compound	symmetry	system	method	ionization energy [eV]
Sc2GaN3	P-3m1	(10-10) surface, 8.1 Å film	PBE	3.98
Cu4TiS4	I-42m	(001) surface, 5.3 Å film	PBE	5.00